With PBEsol, we obtain for Al6PAs2Sb3 (P3m1) (+2.25% biaxial strain in the (0001) plane, other dimensions held) a harmonic average of the effective mass of holes over crystal directions of 0.223 mₑ, an E_strained − E_unstrained of 11.48 meV per atom and a ⟨σ_∥⟩ (tension positive) of 3.082 GPa.

With mBJ, we obtain for Cd₂MgSe₃ (No. 4) (+1% uniaxial strain along [010], other dimensions held) a harmonic average of the effective mass of holes over crystal directions of 0.594 mₑ.

With PBE, we obtain for ordered Ba₀.₅Ca₀.₅TiO₃ (No. 99) (remark: doubtful) a harmonic average of the effective mass of holes over crystal directions of 1.609 mₑ.

Calculations on GeTeO₄ (No. 65) (at 10 GPa) with PBEsol (remark: doubtful: the gap is so narrow that the bands may be inverted) yield a harmonic average of the effective mass of holes over crystal directions of 0.566 mₑ.

With PBE, we obtain for Y₃SiN₄Br (No. 215) (+4.5% shear strain between [110] and [001]) (remark: doubtful: the result may have an error that comes from the set-up or the analysis) a harmonic average of the effective mass of holes over crystal directions of 1.290 mₑ.

With PBEsol, we obtain for Si₃N₄ (silicon nitride) (No. 227) (on the lattice of Ge3N4) (remark: doubtful) a harmonic average of the effective mass of holes over crystal directions of 0.796 mₑ.

Calculations on tetragonal tungsten trioxide (No. 130) with PBEsol (remark: doubtful) yield a harmonic average of the effective mass of holes over crystal directions of 1.754 mₑ.

With PBEsol, we obtain for Ag₂CaO₂ (No. 141) a harmonic average of the effective mass of holes over crystal directions of 0.429 mₑ.

With PBE, we obtain for CdPbSeTe (No. 25) a harmonic average of the effective mass of holes over crystal directions of 0.566 mₑ.

With LAK, we obtain for M'-LuTaO4 (P2/c) a harmonic average of the effective mass of holes over crystal directions of 2.260 mₑ.

With PBEsol, we obtain for PbZrBa₂O₆ (No. 225) (-1% biaxial strain in the (001) plane) (remark: doubtful) a harmonic average of the effective mass of holes over crystal directions of 1.254 mₑ.

With PBEsol, we obtain for Ca₃AsPO₈ (No. 160) (+3% uniaxial strain along [11-20]) (remark: doubtful) a harmonic average of the effective mass of holes over crystal directions of 2.617 mₑ.

With PBE+SOC, we obtain for TaLi₃Se₂Te₂ (No. 35) a harmonic average of the effective mass of holes over crystal directions of 1.353 mₑ.

Calculations on ordered InTe₀.₁₂₅Se₀.₁₂₅S₀.₇₅ (No. 8) with PBE yield a harmonic average of the effective mass of holes over crystal directions of 0.853 mₑ.

Calculations on ordered Ga₀.₅Al₀.₅As₀.₂₅Sb₀.₇₅ (No. 160) (-0.75% uniaxial strain along [0001]) with PBEsol yield a harmonic average of the effective mass of holes over crystal directions of 0.096 mₑ, an E_strained − E_unstrained of 0.479 meV per atom and a uniaxial stress (tension positive) of -0.751 GPa.

With r2SCAN, we obtain for Ga5PAs4 (R3m) (+0.5% biaxial strain in the (0001) plane) a harmonic average of the effective mass of holes over crystal directions of 0.138 mₑ, an E_strained − E_unstrained of 0.566 meV per atom and a ⟨σ_∥⟩ (tension positive) of 0.861 GPa.

Calculations on hexagonal lanthanum oxide (No. 164) (-4.5% biaxial strain in the (11-20) plane, other dimensions held) with PBEsol yield a harmonic average of the effective mass of holes over crystal directions of 1.248 mₑ, an E_strained − E_unstrained of 60.50 meV per atom and a ⟨σ_∥⟩ (tension positive) of -14.62 GPa.

Calculations on clinoenstatite-type magnesium metagermanate (+3.6% uniaxial strain along [001]) with LDA yield a harmonic average of the effective mass of holes over crystal directions of 1.957 mₑ, an E_strained − E_unstrained of 8.702 meV per atom and a uniaxial stress (tension positive) of 7.324 GPa.

With LDA, we obtain for InGa3Se3S (P3m1) (+1.2% biaxial strain in the (0001) plane) a harmonic average of the effective mass of holes over crystal directions of 0.117 mₑ.

With PBE+U, we obtain for Ba2SrTi3O9 (Cm) (+1% biaxial strain in the (001) plane, other dimensions held) (remark: doubtful) a harmonic average of the effective mass of holes over crystal directions of 1.172 mₑ, an E_strained − E_unstrained of 3.204 meV per atom and a ⟨σ_∥⟩ (tension positive) of 3.560 GPa.

Calculations on Li₂CaSiO₄ (lithium calcium silicate) (No. 152) with PBEsol yield a harmonic average of the effective mass of holes over crystal directions of 3.876 mₑ.

With PBEsol+D3(BJ), we obtain for GaAlO3 (Cm) (at 6 GPa) (remark: doubtful) a harmonic average of the effective mass of holes over crystal directions of 3.304 mₑ.

With r2SCAN, we obtain for ordered Hg₀.₁₂₅Zn₀.₈₇₅Se₀.₁₂₅Te₀.₈₇₅ (No. 6) (+2% uniaxial strain along [001]) a harmonic average of the effective mass of holes over crystal directions of 0.264 mₑ, an E_strained − E_unstrained of 3.036 meV per atom and a uniaxial stress (tension positive) of 1.717 GPa.

Calculations on PtHfS₄ (No. 10) with PBE+D3(BJ) yield a harmonic average of the effective mass of holes over crystal directions of 0.569 mₑ, a polycrystalline shear modulus in the Voigt-Reuss-Hill approximation of 25.70 GPa, a Young's modulus E in the Hill approximation of 63.98 GPa and a Poisson's ratio (Hill) of 0.245.

Calculations on ordered In₀.₇₅Al₀.₂₅P₀.₅As₀.₅ (No. 160) (+1.5% uniaxial strain along [1-100], other dimensions held) with PBE (remark: doubtful: the gap is so narrow that the bands may be inverted) yield a harmonic average of the effective mass of holes over crystal directions of 0.063 mₑ.

Calculations on ferroelectric LiNbO3 (R3c) with PBEsol yield a harmonic average of the effective mass of holes over crystal directions of 1.858 mₑ.

With rSCAN, we obtain for KLiNb2O6 (C2) (remark: doubtful) a harmonic average of the effective mass of holes over crystal directions of 1.771 mₑ.

Calculations on SnNa₂Br₃I₃ (No. 42) with LDA (remark: doubtful: it relaxed to a cell whose proportions differ from the given one's by over 8%) yield a harmonic average of the effective mass of holes over crystal directions of 0.658 mₑ.

Calculations on ordered Ge₀.₂₅Si₀.₇₅O₂ (No. 65) (+2.4% biaxial strain in the (001) plane) with PBE yield a harmonic average of the effective mass of holes over crystal directions of 1.423 mₑ.

Calculations on wurtzite CdTe (P63mc) with PBE yield a harmonic average of the effective mass of holes over crystal directions of 0.162 mₑ. When CdTe (zincblende, F-43m) is measured, the hole mass is 0.66 m_e (77 K).

Calculations on ScAlO₃ (scandium aluminate) (No. 148) with PBE (remark: doubtful) yield a harmonic average of the effective mass of holes over crystal directions of 2.004 mₑ.

With PBEsol, we obtain for cubic SrZrO3 (Pm-3m) (+1% biaxial strain in the (111) plane) a harmonic average of the effective mass of holes over crystal directions of 1.252 mₑ, an E_strained − E_unstrained of 2.145 meV per atom and a ⟨σ_∥⟩ (tension positive) of 2.754 GPa.